First-principles data

Calculations on ZrNbRu2Si2 (Pm) with r²SCAN yield a min. Si–1NN distance of 2.416 angstrom and a distance from Si to its farthest first-shell neighbor of 2.782 angstrom.
Calculations on PtPdSi2 (P2_1/m) with GGA-PBEsol yield a min. Si–1NN distance of 2.421 angstrom and a distance from Si to its farthest first-shell neighbor of 2.829 angstrom.